{"compound": "Pd3FeAg2", "space_group": "P4/mmm", "method": "PBEsol+SOC", "density of electronic states g(E) within roughly 0.4 eV on either side of the Fermi level [states/eV per atom]": 0.679, "largest local spin magnetic moment μ_spin [Bohr magnetons]": 3.141, "maximum absolute local orbital moment [Bohr magnetons]": 0.062}
{"compound": "Ti2Nb2CN3", "space_group": "Amm2", "method": "MACE-MPA-0 (machine-learned potential)", "Hill-averaged shear modulus GH [GPa]": 113.6, "E_VRH [GPa]": 302.0, "ν (Hill average)": 0.329, "polycrystalline longitudinal sound velocity [km s⁻¹]": 8.235, "transverse sound velocity vt of the polycrystalline aggregate [km s⁻¹]": 4.156, "ΘD (elastic) [K]": 631.7}
{"compound": "NaVNiAs2", "space_group": "I-4m2", "method": "DFT (r2SCAN)", "volume per atom [Å3/atom]": 19}
{"compound": "Sn5GeC4", "space_group": "Imm2", "method": "PET-MAD-S 1.6 (machine-learned potential)", "Hill-averaged shear modulus GH [GPa]": 64.00, "E_VRH [GPa]": 159.9, "max. Γ phonon freq. (computed cell) [1/cm]": 612.1, "ν (Hill average)": 0.249, "Vickers hardness (empirical model) [GPa]": 9.664, "polycrystalline longitudinal sound velocity [km s⁻¹]": 5.373}